Simulation summary

ωB97M-V/SMD//B3LYP-D4 with 12 explicit outer waters and a learned potential's vibrations run on aqueous conversion of [Mn(HO2)3(H2O)3]⁻ (octahedral, sextet, ligand bound by 2 O and 1 OH, protonated at O ×2 and coordinated O) to [Mn(HO2)3(H2O)2]⁻ (trigonal bipyramidal, sextet, ligand bound by 3 O, protonated at O ×3), balanced by liquid water; ligand, in any protonation state: peroxide (remark: not checked against measurements; unsure by about 10 kJ/mol) finished: change in standard Gibbs free energy at 25 °C = 4.0 kJ mol⁻¹
ωB97M-V/SMD//B3LYP-D4 with no outer waters run on the aqueous conversion of [MoO2(C2H4NO2)(C2H5NO2)(OH)] (distorted octahedral, singlet, ligand bound by 1 amine N and 2 carboxyl O, protonated at amine N) to [MoO2(C2H5NO2)2(OH)2] (octahedral, singlet, ligand bound by 2 carboxyl O, protonated at amine N ×2), balanced by liquid water; ligand, in any protonation state: glycinate (remark: not checked against measurements) finished: change in standard Gibbs free energy at 25 °C = 34.0 kJ mol⁻¹